Relaxed structures from a DFT study of Ga on Si's site at the C core of the Lomer edge dislocation in SiC (F-43m)

They can include metastable forms and reference structures, such as a clean host or a free molecule. Learned potentials proposed many of the starting structures, and made any amorphous part.

The defect in the dipole's cell (C280GaSi279, charge +1), relaxed in r2SCAN:
560
Lattice="15.3561 -15.482 -1.5404 15.3562 15.482 1.5401 0 0 12.3218" pbc="T T T"
C 23.545 -3.761 -0.077
Si 15.325 -13.817 0.001
C 16.975 -12.724 0
C 13.924 -12.649 0
Si 15.754 -9.397 0
Si 18.834 -9.441 0
Si 12.741 -9.324 0
Si 9.73 -9.212 0
C 20.433 -8.355 -0.001
C 14.278 -8.267 -0.001
C 17.316 -8.304 -0.001
C 8.189 -8.197 0
C 11.272 -8.211 0
Si 6.649 -5.163 0
Si 9.727 -5.163 0
Si 12.736 -5.075 -0.001
Si 15.733 -4.99 -0.001
Si 18.828 -4.946 0
Si 21.984 -4.882 -0.011
Si 25.106 -4.882 -0.01
C 8.189 -4.178 0
C 5.178 -4.06 0.001
C 11.199 -4.06 -0.001
C 14.163 -3.905 -0.001
C 17.212 -3.858 -0.001
C 20.339 -3.788 0
C 26.75 -3.788 0.002
Si 7.037 -1.042 0
Si 9.338 -1.042 -0.001
Si 4.185 -0.675 0.001
Si 12.189 -0.674 -0.001
Si 1.137 -0.58 0.001
Si 15.238 -0.579 -0.001
Si 18.341 -0.512 -0.001
Si 28.748 -0.512 0.002
Si 21.517 -0.362 0.005
Si 25.573 -0.362 0.008
C 15.08 -14.901 1.542
Si 14.082 -11.564 1.542
Si 17.131 -11.63 1.541
C 18.764 -10.561 1.54
C 15.669 -10.489 1.54
C 12.678 -10.378 1.54
Si 8.188 -7.185 1.54
Si 11.274 -7.19 1.54
Si 14.291 -7.199 1.539
Si 17.331 -7.192 1.539
Si 20.444 -7.2 1.54
Si 23.545 -7.204 1.54
C 6.641 -6.178 1.54
C 9.736 -6.178 1.54
C 12.78 -6.12 1.539
C 15.789 -6.083 1.539
C 18.869 -6.074 1.539
C 21.99 -6.037 1.54
Si 8.188 -3.176 1.54
Si 5.252 -3.018 1.541
Si 11.124 -3.019 1.539
Si 14.033 -2.821 1.539
Si 17.083 -2.756 1.539
Si 20.238 -2.652 1.539
Si 26.852 -2.652 1.541
Ga 23.546 -2.498 1.54
C 6.772 -2.05 1.54
C 9.604 -2.05 1.539
C 3.936 -1.756 1.541
C 12.44 -1.755 1.539
C 15.452 -1.665 1.539
C 18.531 -1.604 1.539
C 28.558 -1.605 1.541
C 21.652 -1.414 1.539
C 25.438 -1.414 1.541
Si 6.243 1.439 1.54
Si 10.132 1.439 1.54
Si 3.058 1.601 1.541
Si 13.317 1.602 1.539
Si 16.407 1.665 1.539
Si 19.426 1.759 1.539
Si 27.663 1.759 1.541
Si 22.256 2.072 1.539
Si 24.835 2.072 1.541
C 8.189 2.409 1.54
C 4.785 2.655 1.54
C 11.591 2.654 1.54
C 14.758 2.758 1.54
C 17.81 2.833 1.54
C 20.705 3.042 1.54
C 26.385 3.042 1.54
C 23.545 3.317 1.54
Si 6.625 5.947 1.54
Si 9.752 5.948 1.54
Si 12.899 6.041 1.541
Si 15.979 6.085 1.54
Si 18.992 6.159 1.54
Si 22.002 6.271 1.54
C 8.189 7.108 1.54
C 11.3 7.127 1.54
C 14.417 7.177 1.541
C 17.455 7.214 1.541
C 20.461 7.272 1.54
Si 18.996 10.408 1.541
Si 12.906 10.536 1.542
Si 16 10.492 1.541
C 14.521 11.623 1.542
C 17.57 11.576 1.541
Si 15.324 -13.818 3.082
C 16.974 -12.724 3.081
C 13.923 -12.649 3.083
Si 15.754 -9.397 3.08
Si 18.834 -9.441 3.08
Si 12.741 -9.323 3.081
Si 9.73 -9.211 3.081
C 20.433 -8.355 3.08
C 14.278 -8.267 3.079
C 17.316 -8.304 3.08
C 8.189 -8.197 3.08
C 11.272 -8.21 3.08
Si 6.649 -5.163 3.08
Si 9.727 -5.163 3.08
Si 12.736 -5.075 3.08
Si 15.733 -4.99 3.079
Si 18.828 -4.946 3.078
Si 21.984 -4.881 3.09
Si 25.106 -4.882 3.091
C 8.189 -4.178 3.08
C 5.178 -4.06 3.081
C 11.199 -4.06 3.079
C 14.163 -3.905 3.079
C 17.212 -3.858 3.078
C 20.339 -3.788 3.078
C 26.75 -3.788 3.08
Si 7.037 -1.042 3.081
Si 9.338 -1.042 3.08
Si 4.185 -0.675 3.081
Si 12.189 -0.675 3.079
Si 1.137 -0.58 3.082
Si 15.238 -0.579 3.079
Si 18.341 -0.512 3.078
Si 28.748 -0.512 3.081
Si 21.517 -0.361 3.072
Si 25.573 -0.362 3.075
C 5.905 0.379 3.081
C 10.471 0.379 3.08
C 2.807 0.518 3.081
C 13.569 0.519 3.08
C 16.653 0.582 3.08
C 19.74 0.69 3.087
C 27.35 0.689 3.089
C 22.729 1.064 3.08
C 24.362 1.064 3.082
Si 8.188 3.581 3.08
Si 4.913 3.763 3.081
Si 11.463 3.763 3.08
Si 14.601 3.852 3.08
Si 17.651 3.918 3.08
Si 20.609 4.092 3.08
Si 26.482 4.092 3.081
Si 23.545 4.279 3.081
C 6.599 4.782 3.08
C 9.778 4.782 3.08
C 12.969 4.92 3.081
C 16.064 4.992 3.081
C 19.056 5.103 3.081
C 22.014 5.265 3.08
C 25.076 5.265 3.08
Si 11.29 8.282 3.081
Si 14.402 8.29 3.081
Si 17.442 8.284 3.081
Si 20.458 8.293 3.08
C 9.743 9.444 3.081
C 12.864 9.407 3.081
C 15.944 9.399 3.082
C 18.953 9.362 3.081
Si 14.649 12.725 3.082
Si 17.698 12.66 3.081
C 16.28 13.816 3.082
C 23.545 -3.761 3.158
C 15.072 -14.904 4.621
Si 14.081 -11.564 4.622
Si 17.13 -11.631 4.621
C 18.763 -10.562 4.62
C 15.668 -10.489 4.621
C 12.678 -10.378 4.621
Si 8.188 -7.185 4.62
Si 11.274 -7.19 4.621
Si 14.291 -7.199 4.62
Si 17.33 -7.192 4.62
Si 20.439 -7.207 4.623
Si 23.545 -7.21 4.623
C 6.641 -6.178 4.621
C 9.736 -6.178 4.62
C 12.78 -6.12 4.62
C 15.788 -6.082 4.619
C 18.868 -6.075 4.62
C 21.982 -6.05 4.627
Si 8.188 -3.176 4.621
Si 5.251 -3.018 4.621
Si 11.125 -3.018 4.62
Si 14.038 -2.821 4.619
Si 17.094 -2.758 4.618
Si 20.257 -2.668 4.615
Si 26.833 -2.669 4.617
Si 23.546 -2.569 4.613
C 6.772 -2.05 4.621
C 9.605 -2.05 4.62
C 3.933 -1.757 4.621
C 12.443 -1.756 4.62
C 15.46 -1.666 4.619
C 18.554 -1.607 4.618
C 28.535 -1.608 4.621
C 21.764 -1.477 4.616
C 25.325 -1.478 4.617
Si 6.242 1.438 4.621
Si 10.132 1.439 4.62
Si 3.057 1.601 4.622
Si 13.318 1.602 4.62
Si 16.408 1.665 4.62
Si 19.427 1.76 4.621
Si 27.663 1.76 4.624
Si 22.255 2.074 4.618
Si 24.835 2.074 4.621
C 8.189 2.408 4.621
C 4.784 2.655 4.621
C 11.592 2.654 4.62
C 14.759 2.757 4.621
C 17.811 2.833 4.623
C 20.705 3.043 4.621
C 26.386 3.043 4.622
C 23.545 3.317 4.621
Si 6.625 5.947 4.621
Si 9.752 5.948 4.621
Si 12.899 6.041 4.621
Si 15.979 6.086 4.621
Si 18.992 6.159 4.62
Si 22.002 6.271 4.62
C 8.189 7.108 4.621
C 11.3 7.127 4.621
C 14.417 7.177 4.621
C 17.455 7.214 4.622
C 20.461 7.272 4.621
Si 18.996 10.408 4.621
Si 12.906 10.536 4.621
Si 16 10.492 4.622
C 14.521 11.623 4.622
C 17.57 11.576 4.622
Si 15.32 -13.82 6.162
C 13.919 -12.653 6.161
C 16.972 -12.726 6.161
Si 15.754 -9.397 6.161
Si 18.832 -9.444 6.161
Si 12.741 -9.323 6.161
Si 9.73 -9.211 6.161
C 20.431 -8.359 6.162
C 14.278 -8.267 6.16
C 17.316 -8.305 6.16
C 8.189 -8.197 6.161
C 11.272 -8.21 6.161
Si 6.649 -5.163 6.161
Si 9.727 -5.163 6.161
Si 12.736 -5.074 6.16
Si 15.734 -4.99 6.159
Si 18.825 -4.949 6.159
Si 21.971 -4.885 6.16
Si 25.12 -4.885 6.161
C 8.188 -4.178 6.161
C 5.178 -4.06 6.162
C 11.199 -4.06 6.16
C 14.164 -3.905 6.16
C 17.215 -3.858 6.159
C 20.34 -3.79 6.159
C 26.749 -3.791 6.161
C 23.545 -3.694 6.174
Si 7.037 -1.041 6.161
Si 9.338 -1.042 6.16
Si 4.182 -0.676 6.162
Si 12.192 -0.675 6.16
Si 1.132 -0.581 6.162
Si 15.243 -0.581 6.159
Si 18.351 -0.516 6.158
Si 28.738 -0.517 6.161
Si 21.548 -0.375 6.155
Si 25.542 -0.375 6.158
C 5.903 0.378 6.161
C 10.473 0.378 6.16
C 2.804 0.517 6.161
C 13.572 0.517 6.16
C 16.66 0.579 6.16
C 19.757 0.675 6.16
C 27.332 0.675 6.162
C 22.73 1.064 6.16
C 24.36 1.063 6.161
Si 8.188 3.58 6.161
Si 4.912 3.762 6.161
Si 11.464 3.763 6.161
Si 14.602 3.852 6.161
Si 17.652 3.918 6.161
Si 20.609 4.093 6.16
Si 26.481 4.094 6.162
Si 23.545 4.28 6.161
C 6.598 4.781 6.161
C 9.779 4.781 6.161
C 12.97 4.92 6.161
C 16.065 4.992 6.162
C 19.056 5.104 6.162
C 22.015 5.266 6.161
C 25.076 5.266 6.161
Si 11.295 8.275 6.165
Si 14.403 8.29 6.161
Si 17.442 8.284 6.161
Si 20.458 8.293 6.161
C 9.752 9.432 6.168
C 12.865 9.406 6.162
C 15.945 9.399 6.162
C 18.953 9.362 6.162
Si 14.638 12.724 6.161
Si 17.694 12.661 6.162
C 16.272 13.815 6.162
C 15.072 -14.904 7.702
Si 14.081 -11.564 7.7
Si 17.129 -11.632 7.701
C 18.761 -10.564 7.701
C 15.668 -10.49 7.7
C 12.678 -10.378 7.7
Si 8.188 -7.185 7.701
Si 11.274 -7.189 7.701
Si 14.291 -7.198 7.7
Si 17.33 -7.193 7.7
Si 20.438 -7.207 7.7
Si 23.545 -7.211 7.701
C 6.641 -6.178 7.701
C 9.736 -6.178 7.701
C 12.78 -6.12 7.7
C 15.789 -6.082 7.7
C 18.868 -6.075 7.7
C 21.988 -6.041 7.701
Si 8.188 -3.176 7.701
Si 5.25 -3.018 7.702
Si 11.125 -3.018 7.7
Si 14.039 -2.821 7.7
Si 17.096 -2.759 7.7
Si 20.258 -2.67 7.7
Si 26.832 -2.67 7.702
Si 23.546 -2.548 7.701
C 6.772 -2.05 7.701
C 9.605 -2.05 7.7
C 3.932 -1.757 7.702
C 12.444 -1.756 7.7
C 15.462 -1.667 7.7
C 18.557 -1.609 7.7
C 28.532 -1.61 7.702
C 21.771 -1.479 7.7
C 25.319 -1.479 7.702
Si 6.241 1.438 7.701
Si 10.134 1.438 7.7
Si 3.055 1.6 7.702
Si 13.32 1.601 7.7
Si 16.412 1.663 7.7
Si 19.435 1.754 7.7
Si 27.655 1.754 7.702
Si 22.256 2.074 7.699
Si 24.835 2.074 7.702
C 8.189 2.408 7.701
C 4.783 2.654 7.701
C 11.593 2.653 7.7
C 14.761 2.756 7.701
C 17.815 2.829 7.701
C 20.705 3.042 7.701
C 26.385 3.042 7.701
C 23.545 3.316 7.701
Si 6.624 5.944 7.702
Si 9.753 5.945 7.702
Si 12.901 6.039 7.702
Si 15.979 6.086 7.701
Si 18.992 6.16 7.7
Si 22.002 6.272 7.701
C 8.189 7.105 7.703
C 11.302 7.123 7.703
C 14.417 7.177 7.702
C 17.455 7.215 7.702
C 20.461 7.272 7.701
Si 18.996 10.408 7.702
Si 12.909 10.533 7.701
Si 15.999 10.492 7.702
C 14.518 11.623 7.702
C 17.568 11.576 7.702
Si 15.323 -13.818 9.242
C 16.974 -12.725 9.241
C 13.923 -12.649 9.239
Si 15.753 -9.397 9.24
Si 18.832 -9.444 9.24
Si 12.741 -9.323 9.241
Si 9.73 -9.212 9.241
C 20.431 -8.359 9.239
C 14.278 -8.267 9.24
C 17.316 -8.305 9.24
C 8.189 -8.197 9.241
C 11.272 -8.211 9.241
Si 6.649 -5.163 9.241
Si 9.727 -5.163 9.241
Si 12.736 -5.074 9.24
Si 15.734 -4.99 9.24
Si 18.825 -4.949 9.241
Si 21.971 -4.885 9.241
Si 25.12 -4.885 9.242
C 8.188 -4.178 9.241
C 5.178 -4.06 9.242
C 11.199 -4.06 9.24
C 14.164 -3.905 9.24
C 17.215 -3.858 9.24
C 20.34 -3.79 9.241
C 26.749 -3.791 9.243
C 23.545 -3.694 9.228
Si 7.037 -1.041 9.241
Si 9.338 -1.042 9.241
Si 4.182 -0.676 9.242
Si 12.192 -0.675 9.24
Si 1.131 -0.581 9.243
Si 15.244 -0.581 9.24
Si 18.351 -0.516 9.24
Si 28.738 -0.517 9.243
Si 21.548 -0.375 9.244
Si 25.542 -0.375 9.247
C 5.903 0.378 9.242
C 10.473 0.378 9.241
C 2.804 0.517 9.242
C 13.572 0.517 9.241
C 16.661 0.579 9.24
C 19.757 0.675 9.24
C 27.332 0.675 9.242
C 22.73 1.064 9.24
C 24.36 1.063 9.242
Si 8.188 3.579 9.241
Si 4.911 3.761 9.241
Si 11.465 3.761 9.241
Si 14.603 3.851 9.24
Si 17.652 3.918 9.239
Si 20.609 4.094 9.24
Si 26.481 4.093 9.242
Si 23.545 4.28 9.241
C 6.598 4.779 9.241
C 9.779 4.779 9.241
C 12.972 4.918 9.241
C 16.065 4.992 9.241
C 19.056 5.104 9.241
C 22.015 5.266 9.241
C 25.075 5.266 9.241
Si 11.295 8.275 9.242
Si 14.403 8.289 9.242
Si 17.442 8.284 9.242
Si 20.458 8.294 9.241
C 9.745 9.441 9.242
C 12.865 9.406 9.242
C 15.944 9.399 9.242
C 18.953 9.362 9.242
Si 14.637 12.723 9.243
Si 17.693 12.661 9.242
C 16.27 13.814 9.242
C 15.079 -14.901 10.782
Si 14.082 -11.564 10.781
Si 17.131 -11.631 10.782
C 18.763 -10.562 10.781
C 15.669 -10.489 10.781
C 12.678 -10.378 10.781
Si 8.188 -7.185 10.781
Si 11.274 -7.19 10.781
Si 14.291 -7.199 10.781
Si 17.33 -7.192 10.781
Si 20.439 -7.207 10.778
Si 23.545 -7.21 10.779
C 6.641 -6.178 10.782
C 9.736 -6.178 10.781
C 12.78 -6.12 10.78
C 15.788 -6.083 10.78
C 18.868 -6.075 10.78
C 21.982 -6.05 10.774
Si 8.188 -3.176 10.781
Si 5.251 -3.018 10.782
Si 11.125 -3.018 10.781
Si 14.038 -2.821 10.78
Si 17.094 -2.758 10.781
Si 20.257 -2.669 10.785
Si 26.833 -2.669 10.787
Si 23.546 -2.569 10.789
C 6.772 -2.05 10.782
C 9.605 -2.05 10.781
C 3.933 -1.756 10.783
C 12.443 -1.756 10.781
C 15.46 -1.666 10.781
C 18.554 -1.607 10.781
C 28.535 -1.608 10.784
C 21.764 -1.477 10.785
C 25.325 -1.478 10.786
Si 6.242 1.438 10.782
Si 10.133 1.439 10.781
Si 3.057 1.601 10.782
Si 13.319 1.601 10.78
Si 16.409 1.664 10.779
Si 19.427 1.76 10.778
Si 27.663 1.76 10.78
Si 22.255 2.074 10.781
Si 24.835 2.074 10.784
C 8.189 2.408 10.781
C 4.784 2.654 10.782
C 11.592 2.654 10.781
C 14.759 2.757 10.781
C 17.811 2.833 10.779
C 20.705 3.043 10.78
C 26.386 3.043 10.78
C 23.545 3.317 10.78
Si 6.624 5.944 10.781
Si 9.753 5.945 10.781
Si 12.901 6.038 10.781
Si 15.98 6.085 10.781
Si 18.992 6.159 10.781
Si 22.002 6.271 10.781
C 8.189 7.105 10.78
C 11.302 7.123 10.78
C 14.417 7.176 10.782
C 17.455 7.214 10.782
C 20.461 7.272 10.781
Si 18.996 10.408 10.782
Si 12.909 10.533 10.783
Si 15.999 10.492 10.783
C 14.518 11.623 10.783
C 17.568 11.576 10.783
C 5.905 0.379 12.322
C 10.471 0.379 12.321
C 2.807 0.518 12.323
C 13.569 0.519 12.321
C 16.653 0.582 12.32
C 19.74 0.69 12.313
C 27.35 0.689 12.315
C 22.729 1.064 12.32
C 24.362 1.064 12.321
Si 8.188 3.58 12.322
Si 4.913 3.763 12.322
Si 11.464 3.763 12.321
Si 14.602 3.852 12.321
Si 17.651 3.918 12.32
Si 20.609 4.092 12.32
Si 26.482 4.092 12.322
Si 23.545 4.279 12.321
C 6.598 4.781 12.322
C 9.779 4.781 12.322
C 12.97 4.92 12.322
C 16.064 4.992 12.322
C 19.056 5.103 12.322
C 22.014 5.266 12.321
C 25.076 5.265 12.321
Si 11.295 8.275 12.319
Si 14.403 8.29 12.323
Si 17.442 8.284 12.322
Si 20.458 8.293 12.321
C 9.752 9.432 12.315
C 12.865 9.406 12.323
C 15.945 9.399 12.323
C 18.953 9.362 12.322
Si 14.638 12.724 12.324
Si 17.694 12.661 12.323
C 16.272 13.815 12.323
